compound, symmetry, system, method, average outward displacement of the defect's nearest neighbors [angstrom], displacement d_max of the most displaced host atom [angstrom]
ordered Hf0.25Zr0.75N, Imm2, "neutral hafnium vacancy (VHf), 32-atom supercell", r2SCAN meta-GGA, 0.120, 0.124
ordered Ta0.25Nb0.75N, Imm2, "neutral niobium vacancy (VNb) (site 1 of 2), 32-atom supercell", r2SCAN meta-GGA, 0.044, 0.074
W2MoSi6, Fmmm, "neutral silicon vacancy (VSi) (next to 1 Mo, 5 Si and 4 W), 27-atom supercell", DFT (PBE), -0.008, 0.125
Sb6SSe2Te6, Cm, "neutral antisite sulfur on the selenium sublattice (SSe), 30-atom supercell", r2SCAN+D3(BJ), -0.048, 0.056
WMoS2Se2, P3m1, "neutral sulfur vacancy (VS) (site 1 of 4), 36-atom supercell", PBE+D3(BJ), 0.015, 0.082
LaYNb2O8, C2, "neutral La-on-Nb antisite (site 2 of 2), 24-atom cell", DFT (PBEsol), 0.392, 0.571
wurtzite ZnSe, P63mc, "neutral Zn vacancy, 36-atom cell", DFT (PBEsol), -0.145, 0.192
ordered MgSe0.4Te0.6, C2/m, "neutral magnesium vacancy (VMg) (site 3 of 3), 40-atom supercell", r2SCAN meta-GGA, 0.068, 0.123
ordered WSe0.25Te1.75, Pm, "neutral tellurium vacancy (VTe) (site 6 of 7), 24-atom supercell", rev-vdW-DF2, -0.142, 0.204
Ti3Hf2C2N3, R3m, "neutral C vacancy (site 2 of 2), 40-atom cell", DFT (PBEsol), 0.073, 0.101
Cr2CoNiSb2, R3m, "neutral Co vacancy, 24-atom cell", DFT (PBEsol), -0.077, 0.121
alumina, R-3, "neutral aluminum vacancy (VAl) (site 3 of 3), 40-atom supercell", r2SCAN meta-GGA, 0.133, 0.180